DFT (PBEsol) predicts that rock-salt PbSe (space group Fm-3m) (+2.25% biaxial strain in the (001) plane) (remark: doubtful: the gap is so narrow that the bands may be inverted) has an electron effective mass of 0.11 m₀. When unstrained PbSe (Fm-3m) is measured, the electron mass is 0.07 m_e (300 K).
PBEsol+D3 gives cadmium(II) telluride ((110) plane strained biaxially by -0.5%) a theoretical VBM–CBM gap of 0.60 eV. In experiments on unstrained CdTe (F-43m), the band gap is 1.5 eV (bulk).
Tersoff (force field) gives 3C-carborundum (space group No. 216) ((001) plane strained biaxially by +1%) an E_strain of 2.671 meV per atom and a mean biaxial stress (tension positive) of 4.090 GPa.
PET-OMAD-S (machine-learned potential) predicts that ZnCd3Te4 (space group P-43m) has a transverse sound velocity v_t of the polycrystalline aggregate of 1.663 km s⁻¹ and a Debye temperature from elastic constants of 173.8 K.